## low-density amorphous InGaZnO4 (5.24 g/cm³), O atom (neighbours Zn at 1.86 Å (which has 4 O), Zn at 1.91 Å (4 O), In at 2.11 Å (5 O)), defect-free quenched configuration #3, spectral broadening 1 eV, measured ZnO peak used as the energy calibration standard
LAK with a full core hole on r²SCAN geometries results
remark: not checked against measurements; a learned potential made the glass
absolute height of the 1st of 3 peaks in the oxygen K-edge absorption spectrum: 0.87 Mb
oxygen K-edge photoabsorption cross section at peak 2 of 3: 0.92 Mb
σ_peak (O K-edge XAS, peak 3 of 3): 0.48 Mb

## Ru(0001) + 1.0 Cl nm⁻² (terrace), etch step *RuCl3 + *Cl → RuCl4(g) (the Ru is an adatom, and takes Cl from the terrace), surface area of 1.01 nm² per cell
RPBE//r²SCAN+rVV10 results
remark: not checked against measurements; a structure isn't fully relaxed; the open-shell product is less sure
desorption energy of the gaseous product relative to its most stable adsorbed state found: 3.98 eV

## asymmetric 52.2° grain boundary (3 -4 0)/(2 -11 10) (Σ75) in bcc Nb
PBEsol + Landauer transport results
remark: the same calculation in r2SCAN missed its lab check; may depend on the cell's size
RA product: 0.639 fΩ m²
1 − T̄ for electrons incident from the (3 -4 0) grain (T̄ = mean transmission probability): 54.8 %
1 − T̄ for electrons incident from the (2 -11 10) grain (T̄ = mean transmission probability): 54.6 %
Landauer conductance per unit cross-sectional area: 0.8555 ×10¹⁵ S/m²

## gas-phase dissociation GaCpMe → GaCp + CH3
PBE0-D3(BJ)//ωB97X-D3(BJ) results
remark: not checked against measurements
bond dissociation energy at 0 K: 0.32 eV

## gas-phase dissociative electron attachment e⁻ + CoCl2(NMe3) → CoCl2⁻ + NMe3
B2GP-PLYP-D3(BJ)//ωB97X-D3(BJ) results
remark: not checked against measurements; spin-contaminated
thermochemical reaction threshold ΔE(0 K): -1.32 eV

## Sr10Al4Si6O [Immm], r2SCAN structure, axes a < b < c
HSE06 results
vF (Fermi-surface average): 4.77 ×10⁵ m/s

## attack of HF(aq) that breaks the Si–N bond of Si(NH2)(OH)2-NHSiH3 (a cluster representing silicon nitride), 3 added explicit waters, c(etchant) = 1 mol/L, along the associative path
ωB97M-V/C-PCM//B3LYP-D4 results
remark: this method missed its lab check; in ωB97M-V/SMD it lies below a neighboring minimum, so is no barrier from that side
ΔG of TS2 vs. separated reactants (H transfer, 25 °C): 14.3 kJ/mol
G_rel of the 3rd TS (2 H transfers, T = 25 °C, separated reactants as reference): 16.0 kJ/mol

## the aqueous cleavage of the Ge-Si bond of Ge(SiH3)(OH)2-SiH3 (a cluster model of SiGe) by HF with HCl, 3 further explicit waters, etchant at 1 mol/L, its parts already together, associative path
ωB97M-V/SMD//B3LYP-D4 results
remark: this method missed its lab check; ωB97M-V's barriers for Ge and SiGe are far above those from measured etch rates
overall free-energy barrier ΔG‡ (25 °C, largest climb from the reactants or any earlier minimum): 155.4 kJ/mol
log10 of the pseudo-first-order Eyring rate constant per bond in s⁻¹ at 25 °C and 1 mol/L preassociated etchant: -14.4

## scission of surface-bound CNC(CH2)NC into surface-bound CNCNC and CH2 on Ni(111)
optB88-vdW//rev-vdW-DF2 results
remark: the same calculation in rev-vdW-DF2 missed its lab check
activation barrier relative to the adsorbed reactant: 2.00 eV

## gaseous RuCl3, name: ruthenium trichloride
B2GP-PLYP-D3(BJ)//ωB97X-D3(BJ) results
remark: not checked against measurements
vertical ionisation energy (VIE): 9.52 eV
AIE: 9.30 eV
vertical EA: 2.94 eV
adiabatic electron affinity EA_ad: 3.66 eV
E(neutral) − E(anion) at the anion's equilibrium geometry: 4.19 eV

## Cp-covered Si-terminated Mo3Si(110), in-plane cell area 2.03 nm²
rev-vdW-DF2 results
remark: not checked against measurements
average formation energy per adsorbed species at 3.9 per square nanometre, relative to CH4 and H2 in the gas phase: 5.52 eV
average formation energy per adsorbed species at 4.4 per square nanometre, relative to CH4 and H2 in the gas phase: 5.65 eV
average formation energy per adsorbed species at 4.9 per square nanometre, relative to CH4 and H2 in the gas phase: 5.84 eV
average formation energy per adsorbed species at 5.9 per square nanometre, relative to CH4 and H2 in the gas phase: 6.10 eV

## gaseous Hf(CH2Ph)Cl3⁺, doublet, rearranged, cation of: (benzyl)trichlorohafnium
ωB97X-D3(BJ) results
closest Hf-Cl distance: 2.303 Å

## WH + H⁻ channel of DEA to gaseous WH2
r²SCAN-D4//ωB97X-D3(BJ) results
remark: not checked against measurements
thermochemical reaction threshold ΔE(0 K): 2.16 eV

## organosilica glass (SiCOH) with equimolar CH3 and Si (model composition Si22C22O33H66), reaction Si-O + HCl → Si-Cl + H-O of one molecule with one Si-O bond, at one 1.64 Å bond picked for a low transition state, with the attacked Si bonded to O at 1.61, O at 1.64, O at 1.64 and C at 1.84 Å, and the leaving O to 2 Si at an angle of 127° to the bond
r²SCAN+rVV10 results
remark: this method missed its lab check on reaction energies; the glass is a bond-switching model
E(product) − E(empty glass) − E(free molecule): 0.11 eV

## SiMe3Cl adsorbed on α-cristobalite SiO2(101) with 4.9 F per nm², adsorbed as the whole molecule, 0.61 per square nanometre
RPBE-D3//r²SCAN+rVV10 results
remark: not checked against measurements
electronic adsorption energy ΔE_ads, exothermic negative: -0.39 eV

## gaseous SiH(NHtBu), name: (tert-butylamido)hydridosilicon
binary-encounter-Bethe (BEB) theory on Hartree-Fock orbitals with an ωB97M-V threshold results
remark: not checked against measurements
maximum total electron ionization cross section σ_max: 16.5 Å²
electron energy at the ionization cross section maximum: 70 eV

## CuAl2 [I4/mcm], free-standing 3.96 nm thick (110) film, 37 atomic layers, both faces Al-terminated and cut 1.35 Å above the next Al layer, 300 K, current along [1-1-1]
PBEsol on rescaled r²SCAN geometries results
remark: not checked against measurements
ballistic conductance per unit width G/W: 40.9 G₀/nm
Sharvin conductance per unit area: 0.800 ×10¹⁵ S/m²
area-normalized ballistic conductance relative to bulk: 0.814
ratio of electrical conductivity to that of the bulk for a common constant relaxation time: 0.654

## clean TiN (100) facet, reaction [C2H6N]* + Ru(PhEt)(Et-chd) → [C2H6N]Ru(PhEt)* + Et-chd (Ru(PhEt)(Et-chd) = (1-ethyl-1,4-cyclohexadiene)(ethylbenzene)ruthenium) at a full inhibitor layer of bis(dimethylamino)dimethylsilane (bound by SiMe2(NMe2)2 → SiC4H12N* + C2H6N*; 1.1 per nm²), less one molecule per cell,, supercell area 1.78 nm², p_gas = 10 Pa
transition-state theory on rev-vdW-DF2//r²SCAN+rVV10 results
remark: not checked against measurements; from a constrained structure, not a true saddle; its electronic state is in doubt; with estimated vibrations
log10 of the rate constant from the adsorbed state in s⁻¹ at 250 °C: -22.7

## amorphous oxide of Ga and Zn in the atomic ratio 1:5, Zn atom (with a share of the trapped electrons; neighbours O at 1.96 and 2.07 Å; nearest metal Zn at 2.41 Å; 3.46 Å from the defect) at interstitial H (charge -1; as a hydroxyl; nearest metals Zn at 2.5 Å, Zn at 2.5 Å, Zn at 2.6 Å, Zn at 2.6 Å and Zn at 3.1 Å)
LAK ΔSCF on r²SCAN geometries results
remark: not checked against measurements; a learned potential made the glass; metals trap two of the electrons, and in HSE06 such forms are almost never as stable as charge +1; includes a lasting rearrangement of the glass; without the cell's charged background, about 0.2 eV higher per unit of positive charge
Zn 2p core-level binding energy shift relative to the Zn average in the defect-free film: 0.23 eV

## gas-phase electron-impact dissociative ionization InF + e⁻ → In⁺ + F + 2e⁻
PBE0-D3(BJ)//ωB97X-D3(BJ) results
remark: not checked against measurements
thermochemical reaction threshold ΔE(0 K): 11.04 eV

## alpha-alumina, point defect Mg_{Al}, charge +1, spin 1, about C1 symmetry, nucleus: O with 3 Al at 1.87 to 2.05 Å and 1 Mg at 2.36 Å, with the most spin
HSE06 results
principal component of A(¹⁷O) with the smallest absolute value: 31.5 MHz
intermediate-magnitude principal value of the ¹⁷O hyperfine tensor: 31.6 MHz
¹⁷O principal hyperfine coupling constant (largest in magnitude): -138 MHz
A_iso^core(¹⁷O): 47.6 MHz

## Al2O3 on 4H-SiC(0001), C atom (bonded to 1 O at 1.46 Å and 3 Si at 1.88 to 1.90 Å; 1.0 Å into the 4H-SiC from the interface at the C face (000-1) of 4H-SiC) in a stack
PBEsol ΔSCF on HSE06 geometries results
remark: atoms' shifts narrowly missed their lab check; one small model of the interface
C 1s core-electron binding energy shift (ΔCEBE), with the 4H-SiC interior average set to zero: 1.63 eV
C 1s BE shift excluding final-state screening, referenced to the mean line in the interior of the 4H-SiC: 1.37 eV
final-state (relaxation) component of the C 1s chemical shift referenced to the mean peak position inside the 4H-SiC: 0.26 eV

## amorphous Ga-Zn oxide (Ga:Zn = 1:1), Ga atom (neighbours O at 1.77, 1.88, 1.90 and 1.92 Å; nearest metal Ga at 2.79 Å; 2.38 Å from the defect) at an O vacancy holding two H (charge +1; as two H on metals; the missing O was bonded to 2 Ga and 1 Zn; nearest metals Ga at 2.0 Å, Zn at 2.0 Å, Ga at 2.4 Å, Zn at 3.1 Å and Ga at 3.2 Å)
HSE06 on r²SCAN geometries results
remark: a learned potential made the glass; the structure isn't a minimum in HSE06; this form is never the stable one in HSE06
s-channel spin population in the atom's projector augmented-wave sphere: -0.001 electrons
α minus β p-electron population in the atom's PAW sphere: 0.000 electrons
on-site d spin population (PAW sphere): 0.002 electrons

## gas-phase dissociative electron attachment e⁻ + AlMe2(SH) → AlMe2 + SH⁻
ωB97M-V//ωB97X-D3(BJ) results
remark: not checked against measurements
thermochemical reaction threshold ΔE(0 K): 2.02 eV